crystal; space group; experimental value; functional; E_form [eV atom⁻¹]
SrSbBiO6; P312, #149; -; optPBE-vdW; -1.81
SbTlF6; R-3, #148; -; SevenNet-l3i5 (machine-learned potential); -2.35
BaGa3In; I4mm, #107; -; DFT (LDA); -0.49
cotunnite-type calcium hydride; -; formation enthalpy -44.5 kcal/mol (298 K); DFT-r2SCAN; -0.67
CdMg2ZnSeTe3; Amm2; -; DFT-PBEsol; -0.64
Sc4GaB3O12; P-1; -; DFT-r2SCAN; -2.83
LuInV2O8; I-4, #82; -; DFT-HSE06; -2.55
NaAg2BiCl6; R3; -; PET-OMat-S (machine-learned potential); -1.11